First-principles data

ωB97M-V/SMD//B3LYP-D4 with no outer waters run on aqueous conversion of [FeF(OH)(H2O)4] (octahedral, quintet) to [FeF(OH)(H2O)2] (tetrahedral, quintet), mass-balanced with liquid-phase water (remark: not checked against measurements) finished: standard Gibbs energy change at 25 °C = 0.0 kJ/mol
ωB97M-V/SMD//B3LYP-D4 with no outer waters run on aqueous conversion of [Zr(OH)4(H2O)2] (distorted octahedral, singlet) to [Zr(OH)4(H2O)3] (capped octahedral, singlet), mass-balanced with liquid-phase water (remark: not checked against measurements) finished: standard Gibbs energy change at 25 °C = 27.1 kJ/mol
ωB97M-V/SMD//B3LYP-D4 with no outer waters run on aqueous conversion of [Cd(C6H5O7)(H2O)5]⁻ (capped trigonal prismatic, singlet, ligand bound by 1 alcohol OH and 1 carboxyl O, protonated at coordinated alcohol O) to [Cd(C6H5O7)(H2O)3]⁻ (octahedral, singlet, ligand bound by 1 alcohol OH and 2 carboxyl O, protonated at coordinated alcohol O), balanced by liquid water; ligand, in any protonation state: citrate (remark: not checked against measurements) finished: standard Gibbs energy change at 25 °C = -12.5 kJ/mol
LC-ωPBE-D3(BJ)/SMD//B3LYP-D4 with no outer waters run on aqueous conversion of [Ni(C6H4O2)2(H2O)2]²⁻ (octahedral, triplet, ligand bound by 4 phenolic O) to [Ni(C6H4O2)2]²⁻ (tetrahedral, triplet, ligand bound by 4 phenolic O), balanced by liquid water; ligand, in any protonation state: catecholate (remark: not checked against measurements) finished: standard Gibbs energy change at 25 °C = -13.0 kJ/mol
r2SCAN-D4/SMD//B3LYP-D4 with no outer waters run on aqueous conversion of [As(C3H2O4)(OH)4]⁻ (trigonal bipyramidal, singlet, ligand bound by 1 carboxyl O) to [As(C3H3O4)(OH)5]⁻ (octahedral, singlet, ligand bound by 1 carboxyl O, protonated at carboxyl O), balanced by liquid water; ligand, in any protonation state: malonate (remark: not checked against measurements) finished: standard Gibbs energy change at 25 °C = 12.8 kJ/mol
ωB97M-V/SMD//B3LYP-D4 with no outer waters run on aqueous conversion of [Zr(NO3)(OH)(H2O)5]²⁺ (dodecahedral, singlet, ligand bound by 2 O) to [Zr(NO3)(OH)(H2O)6]²⁺ (dodecahedral, singlet, ligand bound by 1 O), balanced by liquid water; ligand, in any protonation state: nitrate (remark: not checked against measurements) finished: standard Gibbs energy change at 25 °C = 15.2 kJ/mol
ωB97M-V/SMD//B3LYP-D4 with no outer waters run on aqueous conversion of [CoCl4(OH)]²⁻ (trigonal bipyramidal, quintet) to [CoCl4(OH)(H2O)]²⁻ (octahedral, singlet), mass-balanced with liquid-phase water (remark: not checked against measurements) finished: standard Gibbs energy change at 25 °C = 34.2 kJ/mol
ωB97M-V/SMD//B3LYP-D4 with no outer waters run on aqueous conversion of [In(C10H8N2)(H2O)4]³⁺ (octahedral, singlet, ligand bound by 2 ring N) to [In(C10H8N2)(H2O)5]³⁺ (capped trigonal prismatic, singlet, ligand bound by 2 ring N), balanced by liquid water; ligand, in any protonation state: 2,2′-bipyridine (remark: not checked against measurements) finished: standard Gibbs energy change at 25 °C = 14.0 kJ/mol
ωB97M-V/SMD//B3LYP-D4 with no outer waters run on aqueous conversion of [CaF(H2O)7]⁺ (dodecahedral, singlet) to [CaF(H2O)6]⁺ (pentagonal bipyramidal, singlet), mass-balanced with liquid-phase water (remark: not checked against measurements) finished: standard Gibbs energy change at 25 °C = -2.3 kJ/mol
PBE0-D3(BJ)/SMD//B3LYP-D4 with no outer waters run on aqueous conversion of [MoO3(C2H3O2)(OH)]²⁻ (distorted trigonal bipyramidal, singlet, ligand bound by 1 carboxyl O) to [MoO3(C2H3O2)(OH)(H2O)]²⁻ (octahedral, singlet, ligand bound by 1 carboxyl O), balanced by liquid water; ligand, in any protonation state: acetate (remark: not checked against measurements) finished: standard Gibbs energy change at 25 °C = 21.0 kJ/mol
LC-ωPBE-D3(BJ)/SMD//B3LYP-D4 with no outer waters run on aqueous conversion of [In(C3H2O4)(OH)(H2O)3] (octahedral, singlet, ligand bound by 2 carboxyl O) to [In(C3H2O4)(OH)(H2O)4] (octahedral, singlet, ligand bound by 1 carboxyl O), balanced by liquid water; ligand, in any protonation state: malonate (remark: not checked against measurements) finished: standard Gibbs energy change at 25 °C = 35.0 kJ/mol
ωB97M-V/SMD//B3LYP-D4 with no outer waters run on aqueous conversion of [Zn(CHO2)(H2O)5]⁺ (octahedral, singlet, ligand bound by 1 carboxyl O) to [Zn(CHO2)(H2O)4]⁺ (octahedral, singlet, ligand bound by 2 carboxyl O), balanced by liquid water; ligand, in any protonation state: formate (remark: not checked against measurements) finished: standard Gibbs energy change at 25 °C = 2.6 kJ/mol